{"compound": "Cu(111) (Fm3̄m)/ZrO₂(110) (P2₁/c)", "method": "r2SCAN+rVV10", "shortest distance across the interface [Å]": 1.98, "interfacial dipole shift [eV]": 1.62}
{"compound": "amorphous Ba₀.₆Nd₀.₄O₁.₂ in contact with 4H-SiC", "method": "dielectric-dependent PBE0", "remark": "a learned potential made the glass; 4f levels left out", "calculated energy gap of the insulator [eV]": 4.44}
{"compound": "Fe₄N(100) (Pm3̄m)/SrTiO₃(100) (Pm3̄m)", "method": "r2SCAN+rVV10", "shortest distance across the interface [Å]": 1.87, "interfacial dipole shift [eV]": -0.240}
{"compound": "CaHfO3", "space_group": "R-3", "method": "r2SCAN", "net spin moment [μB/atom]": 0.0}
{"compound": "LaAlO₃(112̄0) (R3̄c)/CuGaS₂(110) (I4̄2d) heterojunction", "method": "r2SCAN+rVV10 with HSE06 band edges", "valence band offset E_v(LaAlO₃) − E_v(CuGaS₂) [eV]": -2.76, "conduction band offset E_c(LaAlO₃) − E_c(CuGaS₂) [eV]": 0.302}
{"compound": "YH₂(111) (Fm3̄m)/CdAs₂(100) (I4₁22)", "method": "r2SCAN+rVV10", "remark": "this method failed a lab check: work of separation", "ideal work of separation [J/m2]": 1.16}
{"compound": "orthorhombic Ca₄Sn₃Ge", "space_group": "Pmm2", "method": "r2SCAN", "net spin moment [μB/atom]": 0.0}
{"compound": "Ce(001) on Sr-ended SrZrO3(101) (orthorhombic perovskite structure)", "method": "r2SCAN+rVV10 with HSE06 band edges", "n-type Schottky barrier [eV]": 0.693}